DFT results

ZnInGaO4 (P2/m) was studied in r²SCAN, where its density equals 6.19 g/cm3 and its E_coh equals 4.43 eV atom⁻¹. As measured, ZnInGaO4 (amorphous) has a density of 5.9 g/cm³ (film, X-ray reflectivity).

W₂AgS₄I (P2/c, No. 13) was studied in r2SCAN+rVV10, where its density equals 6.86 g/cm3, its energy above the lowest-energy combination of other phases equals 18 meV per atom and its E_coh equals 4.95 eV atom⁻¹.

Within r2SCAN+rVV10, KHf₁₂B₁₆Bi₇ (R3m, No. 160) is found to have a density of 10.93 g/cm3, an energy above the lowest-energy combination of other phases of 52 meV per atom, an E_coh of 6.32 eV atom⁻¹ and a N(E_F) of 0.19 per eV per atom.

beta-silver orthovanadate was studied in r²SCAN, where its density equals 6.00 g/cm3, its energy above the lowest-energy combination of other phases equals 37 meV per atom and its E_coh equals 4.31 eV atom⁻¹.

Within r²SCAN, AlLa₄N₃ (P6₃/mmc, No. 194) is found to have a density of 5.96 g/cm3, an energy above the lowest-energy combination of other phases of 117 meV per atom, an E_coh of 5.37 eV atom⁻¹ and a N(E_F) of 0.36 per eV per atom.

Sn₂TiO₄ (P4₂/mbc, No. 135) was studied in r²SCAN, where its density equals 5.38 g/cm3, its energy above the lowest-energy combination of other phases equals 23 meV per atom and its E_coh equals 5.43 eV atom⁻¹.

lithium dimolybdate (P1̄, No. 2) was studied in r2SCAN+U+rVV10, where its density equals 4.23 g/cm3 and its energy above the lowest-energy combination of other phases equals 54 meV per atom.

dimorphite (tetraarsenic trisulfide) (Pnma, No. 62) was studied in r2SCAN+rVV10, where its density equals 3.60 g/cm3, its energy above the lowest-energy combination of other phases equals 14 meV per atom and its E_coh equals 3.19 eV atom⁻¹. Measurements on it find a density of 3.51 g/cm³ (dimorphite I).

Within HSE, Pa₃Th₂Ho₃O₁₆ (Im3̄m, No. 229) is found to have a density of 10.04 g/cm3 and an energy above the lowest-energy combination of other phases of 27 meV per atom.

Within r²SCAN, LiBa2ScSi2 (P-4m2) is found to have a density of 3.75 g/cm3, an energy above the lowest-energy combination of other phases of -7 meV per atom and an E_coh of 3.70 eV atom⁻¹.

Zn3WO6 (I-42m) was studied in r2SCAN+rVV10, where its density equals 6.86 g/cm3, its energy above the lowest-energy combination of other phases equals 67 meV per atom and its E_coh equals 4.96 eV atom⁻¹.

AuNi₃N (Pm3̄m, No. 221) was studied in GGA-PBEsol, where its density equals 11.92 g/cm3, its energy above the lowest-energy combination of other phases equals -47 meV per atom and its N(E_F) equals 1.02 per eV per atom.